First-principles data

At the PBEsol+DMFT level, a neutral vacant Hf site (VHf) (site 2 of 2) in hafnium molybdenum chromium nitride (HfMo₂CrN₄) (Pm) (32 atoms per supercell) shows a maximum PM-phase persistent d-shell moment of 2.786 Bohr magnetons and a largest instantaneous d-shell magnetic moment of 3.056 Bohr magnetons.
At the DFT (LDA) level, the (001) surface plane of Hf-Zr-Rh compound HfZr₂Rh₃ (Immm) (slab thickness = 14.9 Å) shows a work function of 3.55 eV.
At the DFT-r2SCAN level, the (101̄0) surface plane of Dy-Ag-Pb compound DyAgPb (P6₃mc) (slab thickness = 4.1 Å) shows a DOS within ~0.2 eV of EF of 1.506 states/eV per atom, a spin polarization near EF of -74.39 % and a maximum atom-resolved spin moment of 4.554 Bohr magnetons.
At the MS1 level, a neutral W antisite on the Te site (WTe) (site 1 of 3) in Nb1 S5 Te3 W3 (P3m1) (36-atom simulation cell, with respect to the elemental phases) (remark: doubtful: it includes the strain energy of another functional's geometry) shows an E_form of 4.27 eV.
According to DFT-HSE06, the (100) surface plane of Fe-Pt-Ni compound FePtNi₂ (I4/mmm) (slab thickness = 3.6 Å) (remark: doubtful: it includes the strain energy of another functional's geometry) has a surface energy γ of 1.85 J/m2.
At the PBEsol+DMFT level, Ga substituting for Cu (GaCu) in infinite-layer CaCuO₂ (site fraction 1/8) shows a maximum PM-phase persistent d-shell moment of 0.570 Bohr magnetons and a largest instantaneous d-shell magnetic moment of 0.922 Bohr magnetons.
According to DFT-r2SCAN, the ordered Hf₀.₅Ti₁.₅P(100) surface (I4mm) (slab thickness = 7.2 Å) has a work function of 3.76 eV.
At the DFT-HSE06 level, the (001) surface plane of Rh-Pt-In compound RhPt₃In (Cmcm) (slab thickness = 3.9 Å) (remark: doubtful: it includes the strain energy of another functional's geometry) shows a surface energy γ of 1.87 J/m2.